DFT results

PtPS (P2_13), (001) surface, 11.6 Å film
functional: TM
calculated direct band gap: 0.315 eV

Na3H2I, (100) film, about 9 Å thick (on the ordered crystal's own axes), with Ag for the outermost Na
functional: MS1
calculated bandgap: 2.31 eV